Simulation summary

We ran r²SCAN+rVV10 on SrSnN2 [R-3m] and found that its density is 6.80 g/cm³, its energy above competing phases is 61 meV/atom and its cohesive energy is 4.26 eV/atom.
When PdSi3P4 [P-43m] is calculated with DFT-r2SCAN, the density is 3.57 g/cm³ and the cohesive energy is 4.15 eV/atom.
We ran DFT-r2SCAN on KOCN (potassium cyanate) [R3m] and found that its density is 1.70 g/cm³, its energy above competing phases is 64 meV/atom and its cohesive energy is 5.10 eV/atom.
We ran r²SCAN+rVV10 on Al6Sb4Te3 [Imm2] and found that its density is 4.10 g/cm³, its energy above competing phases is 35 meV/atom and its cohesive energy is 3.48 eV/atom.
We ran DFT-r2SCAN on Na3IrB [P4/nmm] and found that its density is 3.43 g/cm³, its energy above competing phases is 44 meV/atom, its cohesive energy is 3.46 eV/atom and its states at Fermi level is 0.31 per eV per atom.
We ran r²SCAN+rVV10 on AgInAl4Te8 [C2] and found that its density is 5.02 g/cm³, its energy above competing phases is -6 meV/atom and its cohesive energy is 3.39 eV/atom.
When CsKHfMoN4 [P213] is calculated with DFT-r2SCAN, the density is 5.18 g/cm³, the energy above competing phases is 25 meV/atom and the cohesive energy is 5.03 eV/atom.
When Zr8B12SeS [P-6m2] is calculated with DFT-r2SCAN, the density is 6.26 g/cm³, the energy above competing phases is 38 meV/atom, the cohesive energy is 6.84 eV/atom and the states at Fermi level is 0.11 per eV per atom.
When CrSi2-type WAl2 [P6222] is calculated with DFT-r2SCAN, the density is 8.66 g/cm³, the energy above competing phases is 162 meV/atom, the cohesive energy is 5.07 eV/atom and the states at Fermi level is 0.73 per eV per atom.
We ran DFT-r2SCAN on In2O3 (indium oxide) [Pbcn] and found that its density is 7.47 g/cm³, its energy above competing phases is 39 meV/atom and its cohesive energy is 4.48 eV/atom. In experiments on In2O3 (Ia-3), the cohesive energy is 4.49 eV per atom. In experiments on In2O3 (cubic, Ia-3), the density is 7.18 g/cm³ (298 K).
When Y2Mo2O7 [I41/a] is calculated with r²SCAN+U, the density is 5.86 g/cm³ and the energy above competing phases is -27 meV/atom.
We ran DFT-r2SCAN on Ta10Ga5GeC2 [Pmma] and found that its density is 13.80 g/cm³, its energy above competing phases is 1 meV/atom, its cohesive energy is 6.75 eV/atom and its states at Fermi level is 0.31 per eV per atom.